Computed values

According to rVV10, an isolated sheet of InGa$_{5}$Te$_{4}$S$_{2}$ (No. 8) (2 ML) (remark: doubtful) has an ionization potential (IP) of 5.40 eV. At the DFT (r2SCAN) level, the Ga$_{2}$Si$_{2}$O$_{7}$ (010) surface (No. 14) (14.1 Å slab) shows an ionization potential (IP) of 8.11 eV.